First-principles data

ZnCl₂ adsorbed on the Co(0001) surface was studied in detailed balance with unit sticking on rev-vdW-DF2 (remark: this method missed its lab check on binding energies; some starts fell apart, so it may be short-lived), where its log10 of the desorption rate constant in s⁻¹ (200 °C) equals -0.8, its log10 of the desorption rate constant in s⁻¹ (300 °C) equals 1.9 and its log10 of the desorption rate constant in s⁻¹ (400 °C) equals 3.8.
the reaction CH3CHCH2* → CH2CHCH2* + H* on Al/Ni-terminated NiAl(110) was studied in rev-vdW-DF2 (remark: this method missed its lab check), where its activation barrier from the adsorbed reactant equals 1.05 eV and its energy of the transition state relative to the gas-phase reactant equals 0.63 eV.
Within LAK on r²SCAN geometries, a Zn atom (bonded to 4 O; 3.89 Å from the defect) at an O vacancy (charge 0; the missing O was bonded to 1 In and 3 Zn; nearest metals Zn at 1.6 Å, Zn at 1.8 Å, In at 1.9 Å, Zn at 2.5 Å and Ga at 3.3 Å) in am-InGaZnO₄ (remark: such values missed their lab check; a learned potential made the glass; the sign means little, as η is near 1) is found to have a quadrupole coupling C_Q of ⁶⁷Zn of -25.3 MHz.
a near-interface N dangling bond back-bonded to three Ga atoms in Al₂SiO₅/GaN(0001) (interface 2 (Al₂SiO₅ on N-polar GaN(000-1)), 1.2 Å into the GaN) was studied in r2SCAN (remark: one site in one model; the same calculation in HSE06 failed its lab check on Si and SiC), where its transition level above valence band of GaN (+1/0) equals 0.30 eV and its transition level above valence band of GaN (0/-1) equals 1.13 eV.
Within r²SCAN on r²SCAN+rVV10 geometries, intact adsorbed aniline on OH-terminated m-ZrO₂(-111) (4.5 bridging OH nm⁻²) (adsorbed at a surface density of 0.75 × 10¹⁴ per cm²) (remark: a bond of the surface opens) is found to have a shift of the vacuum level by the adsorbate (relative to the adsorbate-free surface) of -0.16 eV.
Within DLPNO-CCSD(T)/CBS//B3LYP-D4 plus ωB97M-V/SMD solvation, aqueous Si-O scission with HCl as the etching species (SiF₃-OSiH₃ cluster for SiO₂) (reactants plus 3 explicit H2O, preformed etchant complex conc. 1 M, associative mechanism) (remark: this method missed its lab check) is found to have a Gibbs energy barrier at 25 °C (largest rise from the reactants or any minimum reached first) of 84.6 kJ/mol and a log10 of the Eyring rate per bond in s⁻¹ (25 °C, 1 mol/L of preassociated etchant) of -2.0.
Within PBE0-D3(BJ), the gas-phase reaction W(CO)5(NCMe) → W(CO)5 + MeCN (NCMe: acetonitrile) (remark: this method missed its lab check) is found to have a bond dissociation enthalpy at 298 K of 149.0 kJ/mol and a reaction entropy at 298 K and 1 bar of 155 J/(mol K).
Within transition-state theory on r²SCAN+rVV10, the reaction HfCl4 → HfCl3* + Cl* on a-Al₂O₃ slab with 7.2 surface OH per nm² (10 Pa gas pressure, 1.11 nm² cell) (remark: this method missed its lab check on sticking probabilities; includes a surface proton's move; one patch of a glass that a learned potential made; other bonds change too; the slab has a lower form) is found to have a log10 of the prefactor of the reaction from the adsorbed state in s⁻¹ (250 °C) of 12.7 and a log10 of the rate constant of the reaction from the adsorbed state in s⁻¹ (250 °C) of 11.0.
Within PBE0-D3(BJ)/SMD//B3LYP-D4 with no outer waters, the aqueous conversion of [TiF(OH)(H2O)4]²⁺ (octahedral, singlet) to [TiF(OH)(H2O)5]²⁺ (pentagonal bipyramidal, singlet) (balanced with H2O(l)) (remark: not checked against measurements) is found to have a standard Gibbs energy change at 25 °C of 35.1 kJ/mol.
Ir grown on Ir(211) by thermal ALD with alternating CpIr(CO)2 and H₂O pulses (doses: 10 Pa for 2 s then 100 Pa for 10 s, with 5 s purges) was studied in a mean-field microkinetic model on RPBE//rev-vdW-DF2 (worse than guessing on published processes) (remark: this model missed its lab check; every site acts as a step edge in the model; the precursor already loosens a ligand as it lands; the model has no sink for the precursor's carbon, so any that stays limits growth; self-limited growth), where its net Ir growth per cycle (400 °C) equals 12 atoms/nm².
Within optB88-vdW//r²SCAN+rVV10, the reaction [C4H8S]H* + RuO4 → [C4H8S]ORuO2(OH)* at a full inhibitor layer of butanethiol (bound by BuSH → C4H9S* + ½ H2; 6.1 per nm²) on bare Cu(111) surface (surface cell area 1.48 nm²) (remark: not checked against measurements) is found to have a reaction energy (from the separated reactants to the adsorbed products) of -1.06 eV.
gaseous SnCp(OH) (name: (cyclopentadienyl)(hydroxo)tin) was studied in ωB97M-V without VV10//ωB97X-D3(BJ) (remark: not checked against measurements), where its mean static electronic polarizability equals 15.4 Å³.